Calculated properties

Formula, Space group, System, Theory, DOS spin polarization near E_F [%], Largest local magnetic moment (spin contribution) [μ_B]
orthorhombic HfNb2O8Ti, "Cmm2, no. 35", "(010) biaxial strain, ε = +4.5%", LDA, 44.87, 0.643